First-principles data

Crystal, Symmetry, System, Method, Remark, Result
tantalum disilicide (TaSi2), P6_222, substitutional W on the Si site (W_Si), LAK + defect scattering theory, not checked against measurements, Tr(Δρ_0)/(3c) (c → 0) 67.7 μΩ cm per at.%
Al3Y, P6_3/mmc, Y self-interstitial (Y_i), RPBE + defect scattering theory, not checked against measurements; a host atom left its site as it relaxed, Tr(Δρ_0)/(3c) (c → 0) 46.6 μΩ cm per at.%
aluminum (Al), Fm-3m, substitutional Ti dopant (Ti_Al), LAK + defect scattering theory, -, Δρ_0/c in the dilute limit 6.36 μΩ cm per at.%
tungsten (W), Im-3m, substitutional Cu dopant (Cu_W), LAK + defect scattering theory, spin-orbit coupling would change it, Δρ_0/c in the dilute limit 14.3 μΩ cm per at.%
platinum silicide (PtSi), Pnma, substitutional Cu on the Pt site (Cu_Pt), LAK + defect scattering theory, "not checked against measurements; the crystal distorts easily, so it may depend on the cell", Tr(Δρ_0)/(3c) (c → 0) 16.2 μΩ cm per at.%
iridium monosilicide (IrSi), Pnma, Si-on-Ir antisite defect (Si_Ir), LAK + defect scattering theory, "not checked against measurements; the crystal distorts easily, so it may depend on the cell; only the initial slope, as a whole at.% may add far less; may not be converged with the cell's size; may depend on the cell's size", Tr(Δρ_0)/(3c) (c → 0) 189 μΩ cm per at.%
pentamolybdenum trisilicide (Mo5Si3), I4/mcm, "nitrogen displaced off-center from the molybdenum lattice site, the 4b Mo site", LAK + defect scattering theory, not checked against measurements, Tr(Δρ_0)/(3c) (c → 0) 53.8 μΩ cm per at.%
cobalt disilicide (CoSi2), Fm-3m, substitutional C on the Si site (C_Si), RPBE + defect scattering theory, not checked against measurements, Δρ_0/c in the dilute limit 22.2 μΩ cm per at.%